Calculated properties

binary-encounter-Bethe (BEB) theory on G0W0 levels//ωB97X-D3(BJ) predicts that gaseous GeH(GeH3) (name: (germyl)hydridogermanium) (remark: not checked against measurements) has a rate coefficient for ionization by electron impact (Maxwell–Boltzmann distribution, k_BT_e = 2 eV) of 6.1e-16 m³/s, a rate coefficient for ionization by electron impact (Maxwell–Boltzmann distribution, k_BT_e = 3 eV) of 4.1e-15 m³/s, a rate coefficient for ionization by electron impact (Maxwell–Boltzmann distribution, k_BT_e = 5 eV) of 2.2e-14 m³/s and a rate coefficient for ionization by electron impact (Maxwell–Boltzmann distribution, k_BT_e = 10 eV) of 9.2e-14 m³/s. rev-vdW-DF2 gives the band of the torsion of CH3 bonded to C (mixed with the motion of the slab's own bonds; one mode per cell) at the reacting site after the step N-H* + Hf(NEtMe)4 → N-Hf(NEtMe)3* + HNEtMe on NH$_2$/H-terminated Si(100)-(2×1) (one of each per dimer, all NH$_2$ on the same side of the dimer row) (A$_{cell}$ = 1.2 nm²) (remark: the product may have lower forms; less sure, as it couples to atoms that were held) a harmonic frequency ω of 301 cm^-1. r2SCAN+rVV10 predicts that a loss peak (mostly the S-H stretch of weakly hydrogen-bonded SH2 bonded to Zn) in the infrared difference spectrum (after less before, reacting groups only, field normal to the surface, 20 cm-1 line width) of the step S-H* + MoO2Cl2 → S-MoO2Cl* + HCl on zinc-blende ZnS(110), with one H2S for each top Zn, a third of them split into SH and H (1.2 nm² cell) (remark: the product may have lower forms) has a harmonic frequency ω of 2387 cm^-1. PBEsol on r2SCAN geometries gives Y diffusing by the vacancy mechanism in B$_2$Ti [P6/mmm, hexagonal] (Ti-site substitutional–vacancy pair, vacancy also on the Ti site) (remark: not checked against measurements; may not be converged with the cell's size) a vacancy–solute binding energy, positive for attraction of -0.11 eV. transition-state theory with Eckart tunneling on PW6B95-D3(BJ)//ωB97X-D3(BJ) predicts that the abstraction BBr$_3$(g) + GeH$_3$(g) → BBr$_2$(g) + GeH$_3$Br(g) has a log₁₀ of the second-order rate constant (cm³ molecule⁻¹ s⁻¹) in the infinite-pressure limit at 100 °C of -21.8, a log₁₀ of the second-order rate constant (cm³ molecule⁻¹ s⁻¹) in the infinite-pressure limit at 200 °C of -20.1, a log₁₀ of the second-order rate constant (cm³ molecule⁻¹ s⁻¹) in the infinite-pressure limit at 300 °C of -18.9 and a log₁₀ of the second-order rate constant (cm³ molecule⁻¹ s⁻¹) in the infinite-pressure limit at 400 °C of -18.1. r2SCAN+rVV10//rev-vdW-DF2 gives the reaction Al(N(CH3)2)F2* → Al(N(CH3)2)F* + F* on Al-terminated NiAl(100) (remark: the same calculation in rev-vdW-DF2 missed its lab check) a forward barrier E$_a$,fwd, referenced to the adsorbed reactant of 0.57 eV and a transition-state level on the energy profile, with the gas-phase reactant as zero of -2.81 eV. LAK on r2SCAN geometries gives a Zn atom (bonded to 4 O; 3.61 Å from the defect) at interstitial H (charge -1; as H on metal; nearest metals Zn at 1.7 Å, In at 1.9 Å, Zn at 2.2 Å, Zn at 3.3 Å and In at 3.5 Å) in amorphous 5:1:6 indium-gallium-zinc oxide (remark: such values missed their lab check; a learned potential made the glass; usually not the lowest form at this charge) a ⁶⁷Zn C_Q of 21.3 MHz. PBEsol gives the band of the Al-O stretch of O bonded to two Al and Hf (one mode per cell) at the reacting site after the step HfCl4 → HfCl3* + Cl* on bare α-Al$_2$O$_3$(0001) slab (A$_{cell}$ = 1.4 nm²) (remark: not checked against measurements; other bonds also changed, which the equation doesn't show; the product may have lower forms; less sure, as it couples to atoms that were held; rough, from few k-points) an integrated IR absorption intensity per cell, summed over both in-plane polarisations of 690 km/mol. PBE0-D3(BJ)//ωB97X-D3(BJ) gives the reaction of MoO$_2$Br$_2$ with CH$_3$CH$_2$OH to form MoO$_2$(CH$_3$CH$_2$O)Br and HBr in the gas phase (remark: the same calculation in ωB97M-V missed its lab check on activation energies) an activation enthalpy at 298 K relative to the separated reactants on the singlet surface of 22.8 kJ/mol. r2SCAN+rVV10//rev-vdW-DF2 predicts that Ir(CH$_2$CHCH$_2$)$_3$* dissociation to Ir(CH$_2$CHCH$_2$)$_2$(CH$_2$CHCH)* + H* on CH$_2$CHCH$_2$/Ir(111) with 1.9 CH$_2$CHCH$_2$ species/nm² (lateral cell area: 1.61 nm²) (remark: the same calculation in rev-vdW-DF2 missed its lab check on clean surfaces' barriers; the clean surface was searched harder than the layer; it binds differently on the clean surface) has a transition-state destabilization relative to the clean surface, both energies referenced to the gas (positive = less stable) of 0.93 eV. r2SCAN gives an O atom (bonded to 2 In and 2 Zn; 3.91 Å from the defect) at an O vacancy holding one H (charge +1; as H on metal; the missing O was bonded to 1 In and 2 Zn; nearest metals Zn at 1.7 Å, Zn at 1.9 Å, In at 2.2 Å, Zn at 3.3 Å and Zn at 3.5 Å) in amorphous In-Zn oxide (In:Zn = 1:1) (remark: not checked against measurements; a learned potential made the glass; without the cell's charged background, about 0.2 eV higher per unit of positive charge; with the core hole its sign may differ) an O 1s binding energy shift in the initial-state approximation, relative to the O mean in the pristine film of 0.18 eV and a defect-induced initial-state shift in the O 1s binding energy of the same atom of 0.05 eV. ωB97M-V/C-PCM//B3LYP-D4 gives the aqueous cleavage of the Si-N bond of Si(NH2)3-N(SiH3)2 (a cluster model of silicon nitride) by NH2O⁻ (3 further explicit waters, etchant at 1 mol/L, associative path) (remark: this method missed its lab check; ωB97M-V's Si-N barriers are far below those from measured etch rates) a largest free energy barrier at 25 °C measured from the reactants or any preceding minimum of 55.5 kJ/mol and a log10(k$_{Eyring}$/s⁻¹) per bond at 25 °C with 1 mol/L etchant of 3.1. HSE06 ΔSCF on r2SCAN geometries predicts that the Al$_{Zr}$-Ta$_{Hf}$ complex in ordered Hf$_{0.5}$Zr$_{0.5}$O$_2$ [Pc, monoclinic] (polar orthorhombic phase, Hf and Zr in alternate (001) planes, charge -2, atom: Ta with 6 O at 1.98 to 2.19 Å and 1 Zr at 2.91 Å, part of the defect) (remark: such values missed their lab check, which had only other elements; the frozen core may make Ta's shifts 10 to 20% too large) has a Ta 4f binding energy minus that of tantalum substituting for hafnium in charge state +1 of -2.89 eV. r2SCAN gives an O atom (bonded to 2 In, 1 Ga and 1 Zn; 2.88 Å from the defect) at an O vacancy holding one H (charge -1; as H on metal; the missing O was bonded to 2 In and 2 Zn; nearest metals Zn at 1.8 Å, Zn at 1.9 Å, In at 2.4 Å, In at 3.1 Å and Zn at 3.5 Å) in amorphous In-Ga-Zn oxide (In:Ga:Zn = 2:1:3) (remark: such values missed their lab check; a learned potential made the glass; the structure isn't a minimum in HSE06; it may ionize in a larger cell; metals trap two of the electrons, and in HSE06 such forms are almost never as stable as charge +1) a ¹⁷O C_Q of 2.21 MHz and an asymmetry η$_Q$ of the quadrupole coupling tensor of 0.39. ωB97X-D3(BJ) gives the gas-phase insertion SiH(N(CH3)2)3 + SiCl2 → CH3N(CH3)Si(N(CH3)2)(SiHCl2)N(CH3)CH3 a Hirshfeld charge on the less positive Si at the reaction site in the product of 0.23 e and a Hirshfeld charge on the more positive Si at the reaction site in the product of 0.35 e. r2SCAN predicts that the W$_{Hf}$-H$_{i}$ complex in monoclinic HfO$_2$ [P2$_1$/c, monoclinic] (net spin moment: 2 μB for charge -1, 1 μB for charge -2, metastable defect configuration for charge -2) (remark: one charge would lose its carrier to a band; the host also self-traps holes; such energies were too low in their lab check) has a vertical emission energy for radiative capture of a hole by the defect in charge state -2 of 3.66 eV.